Computed values

Calculations on the etch step HCl(g) → Cl (on 1 Hf) + H (on 1 O), with the surface's Hf-F and Hf-F formed, and O-Hf and Hf-F parted (HCl splitting its H-Cl bond, starting over Hf and O) on surface-fluorinated monoclinic HfO2(-111) (F coverage: 18.3 atoms/nm²) (simulation cell with a 1.31 nm² cross-section parallel to the surface) with r²SCAN+rVV10 (remark: not checked against measurements; a higher saddle may lie on the way; the saddle covers only a later part of the step; the saddle covers only part of the step; the surface is metastable, as it has a lower form) yield an energy barrier for the back reaction of 0.06 eV.
Calculations on an F atom (bonded to W, and to Al of the surface; one of 2 alike) of intact adsorbed WF6 on Al2O3 (amorphous, bare surface) (θ = 0.90 nm⁻²) with r²SCAN+rVV10 (remark: one small patch, and a learned potential made the glass; partly dissociated, with a bond stretched by over 18%; at best metastable, as a reacted form is lower) yield a length of the F–W bond of 2.19 Å, a r(F_ads–Al_surf) of 1.75 Å and a vertical distance above the highest heavy atom of the adsorbate-free surface of 1.6 Å.
With r²SCAN on r²SCAN+rVV10 geometries, we obtain for a Cl atom (bonded to Al; accepting an H bond from O; one of 3 alike) of intact adsorbed AlCl3 on AlN(0001) with three OH and one H2O per four outermost Al atoms, one on each (θ = 1.00 nm⁻²) (remark: the slab has an unscreened polarization field; the surface is metastable, as it has a lower form; a bond of the surface opens) a ground-state partial charge on Cl from Bader analysis of -0.77 e, a q_Bader(Cl) with the core hole (hole charge included) of 0.02 e, a screening electrons gained by the adsorbate with the core hole (Bader count, which overstates charge transfer) of 0.16 and an initial-state Cl 2p3/2 CLS range over like atoms (max − min) of 0.21 eV.
Calculations on GaN(0001), with NH2 on three in four of the top Ga atoms and NH3 on the rest, after adsorbing 5.7 HCl per nm² (1.05 nm² cell) with RPBE//r²SCAN+rVV10 (remark: a rebuilt layer, which a real surface needn't reach; the polar slab has an unscreened field) yield a vacuum-level shift ΔE_vac from the unmodified surface, with the slab-interior potential as reference of 1.28 eV.
Calculations on the ligand transfer F* + Ga(CH3)3 → CH3* + GaF(CH3)2, which hands CH3 to a top In atom (originally bonded to 6 F) on InF3(01-12) (simulation cell with a 1.17 nm² cross-section parallel to the surface) with HSE06-D3(BJ)//r²SCAN+rVV10 (remark: r2SCAN+rVV10 missed its lab check on barriers; a higher saddle may lie on the way; a ligand has nearly transferred in the adsorbed state; a more strongly bound state lies off this path; the barrier may be largely the molecule's release from another site; the saddle may be that of another motion) yield an overall barrier including desorption (largest rise from any state to a later one) of 1.51 eV.
Calculations on a Ge vacancy near the interface of GeO2 on Ge(001) (0.9 Å into the Ge from interface 1, at a site bonded to 2 Ge + 2 O, Fermi level at the VBM of Ge, against Ge) with HSE06 (remark: one site in one model; includes a wider rearrangement of the stack; not converged with the cell's size; not checked against measurements) yield an E_f (q = -2) of 2.67 eV and an E_f (q = -3) of 3.58 eV.
Calculations on isolated Au(ads) on biaxially strained Cu(111) (ε = −3%, compressive) with PBEsol (remark: the same calculation in r2SCAN+rVV10 missed its lab check on metal adatoms) yield an energy change on adsorbing an isolated atom on the surface (negative if bound) of -3.233 eV.
With r²SCAN+rVV10, we obtain for the etch step *RuOCl + *Cl → RuOCl2(g) (the Ru is an adatom, and takes Cl from the terrace) on (10-10) surface of ruthenium carrying 1.1 Cl per nm² on the terrace (simulation cell with a 0.92 nm² cross-section parallel to the surface) (remark: not checked against measurements; r2SCAN+rVV10's magnetism here may be an artefact) a ΔE_rxn (to adsorbed products) of 0.35 eV.
Calculations on Al–As bond oxidation in Al(OH)2(H2O)-AsH2 (AlAs cluster model) by aqueous H2O2 (extra explicit H2O: 3, etchant: 1 mol/L, reaction type: multistep oxidation) with r²SCAN-D4/SMD//B3LYP-D4 (remark: this method missed its lab check; includes the metal's uptake of water; the metal may hold too few waters) yield a Gibbs free energy of the reactant complex relative to the separated reactants at 25 °C of -18.7 kJ/mol, a Gibbs free energy change at 25 °C from the separated reactants to transition state 1 (Al-O bond-forming step) of 2.4 kJ/mol, a free-energy difference at 25 °C (first intermediate, with the bond intact and a non-water entering group attached to the metal, minus separated reactants) of -6.3 kJ/mol, a G_rel of the 2nd TS (2 H transfers, T = 25 °C, zero at isolated reactants) of 3.2 kJ/mol, a G_rel of intermediate 2 after coordination of a new non-water ligand to the metal and before bond cleavage (25 °C, reference: separated reactants) of -17.1 kJ/mol and a third-transition-state Gibbs energy measured from the separated reactants, for formation of the As-O bond, breaking of the Al-As and O-O bonds and transfer of H, 25 °C of -5.0 kJ/mol.
With RPBE//r²SCAN+rVV10, we obtain for the ligand transfer F* + CF3COOH → CF3COO* + HF, which hands CF3COO to a top La atom (originally bonded to 9 F) on LaF3(0001) (simulation cell with a 1.33 nm² cross-section parallel to the surface) (remark: not checked against measurements) an E_ads before reaction (negative = bound) of -0.03 eV, a reaction energy at infinite separation of both reactants and products of 0.45 eV, a reaction energy from the separated reactants to the adsorbed products, before desorption of 0.16 eV and a desorption energy of the volatile product of 0.28 eV.
Calculations on the recoil ejection of H from the surface of GaAs(100)-(2×2), ending in As dimers with one H each (momentum imparted along the outward normal to the topmost atom, H, held to the surface by 1 H-As bond, 1.28 nm² surface cell at 0 K) with r²SCAN molecular dynamics (remark: not checked against measurements) yield a recoil energy at the ejection threshold of 3.16 eV and an Eth(recoil)/E_removal(frozen atoms) of 1.02.
With r²SCAN molecular dynamics, we obtain for one impact of a neutral 75 eV Ar atom on reconstructed bare β-Si3N4(0001) (normal impact, 0.1 Å off the highest Si site, straight-line path 0.10 Å from an Si 0.6 Å beneath the top and 1.66 Å from an N at the top, slab temperature 0 K, depth zero at the host's top atom, positive beneath and negative above it) (remark: the slab is thin for this impact; one trajectory, not a mean) an instantaneous depth of the bombarding particle 34.6 fs into the trajectory of -0.21 Å, an instantaneous depth of the bombarding particle 61 fs into the trajectory of -0.68 Å, an instantaneous depth of the bombarding particle 84.7 fs into the trajectory of -1.22 Å, an instantaneous depth of the bombarding particle 108.2 fs into the trajectory of -1.81 Å and an instantaneous depth of the bombarding particle 130.5 fs into the trajectory of -2.39 Å.